We ran AM05 on KAuICl (space group Cm) and found that its ε_∞ (isotropic average) is 2.643 and its long-wavelength refractive index n_∞ averaged over polarisation directions is 1.626.
We ran N12 on FePdPt2 (space group P4/mmm) (uniaxial strain ∥ [110]: -0.75%) and found that its D(E) averaged from about 0.2 eV below to about 0.2 eV above E_F is 1.156 states/eV per atom, its largest single-site spin moment (m_max) is 3.032 μ_B, its strain energy is 0.681 meV per atom and its uniaxial stress σ (positive in tension) is -2.009 GPa.
When BaYAuTe3 (space group P2_1/m) is calculated with PBEsol, the calculated band gap E_g is 0.2 eV.
When Cd4SSe3 (space group Pm) (+1.6% biaxial strain in the (001) plane) is calculated with LDA, the volume is 27 Å³/atom.